formula	case	method	remark	0 K bond dissociation energy [eV]
reaction BiOF(g) → BiO(g) + F(g)	-	B2GP-PLYP-D3(BJ)//ωB97X-D3(BJ)	not checked against measurements	3.87
gas-phase dissociation GaCl(OEt) → GaCl + OEt	-	B2GP-PLYP-D3(BJ)//ωB97X-D3(BJ)	not checked against measurements; a structure keeps a stray imaginary mode	1.54
gas-phase dissociation AcOEt → CH3C(O)OCH2 + CH3	parent molecule: ethyl acetate	CCSD(T)//ωB97X-D3(BJ)	not checked against measurements; a structure keeps a stray imaginary mode	3.80
gas-phase dissociation 1,4-C6H4F2 → C6H4F (SMILES Fc1cc[c]cc1) + F	parent molecule: 1,4-difluorobenzene	B2GP-PLYP-D3(BJ)//ωB97X-D3(BJ)	not checked against measurements	5.40